crystal, functional, remark, segregation energy from its most stable site in bulk Ir (negative if bound) [eV]
intergranular diffusion of O along the Σ5 (210)[001] symmetrical tilt boundary in fcc Ir, DFT (r2SCAN), this method missed its lab check, -1.36